With DFT (PBEsol), we obtain for an O substitutional on N (site 3 of 4) in tetragonal HfTi5N6 (#123) (site fraction 1/24) a density of states within about 0.4 eV of the Fermi level of 0.406 states/eV per atom. Calculations on a Sb substitutional on Te (site 2 of 4) in a sheet of TaMoTe4 (site fraction 1/24) with DFT (PBEsol) yield a work function of 4.84 eV.